Calculated properties

3R-Nb2CS2 (r²SCAN geometry) was studied in LAK (remark: without dispersion, so weakly bound layers or chains may lie too far apart), where its average carrier speed at the Fermi level equals 5.93 ×10⁵ m/s.